Simulation summary

formula & space group & system & theory & remark & result \\
\hline
ZrSnSe3Te & P3m1, No. 156 & in the unit cell of ZrTiSe3Te & mBEEF & - & D(E) averaged from about 0.2 eV below to about 0.2 eV above EF 0.230 states/eV per atom \\
Nb4RuMo3 & P4/mmm, No. 123 & - & HSE06 & - & calculated electronic band gap 0.0 eV \\
SrMgAl4 & P6/mmm, No. 191 & - & r2SCAN & - & mean atomic volume 22 A^3/atom \\
CaAu2Ga3 & P6/mmm & - & r2SCAN+SOC & - & mean atomic volume 19 A^3/atom \\
Cd4SSeTe2 & R3m, No. 160 & +0.5% equibiaxial strain in (0001) & r2SCAN & without LO-TO splitting & ω_max(Γ) 266 cm^-1 \\
PbTe2 & I4/mcm, No. 140 & - & LDA & - & D(E) averaged from about 0.2 eV below to about 0.2 eV above EF 0.142 states/eV per atom \\
Pd3Cu & P63/mmc & - & PBEsol & - & lowest zone-centre optic mode frequency (negative when imaginary) 77.24 cm^-1; phonon-limited basal-plane resistivity at 300 K 9.467 μΩ·cm; c-axis electron-phonon resistivity at 300 K 22.55 μΩ·cm; EPC constant λ 0.290; electron mean free path (EMFP) at 300 K 9.344 nm \\
Ca2HgZnS4 & R3m, No. 160 & - & PBEsol & - & mean atomic volume 26 A^3/atom \\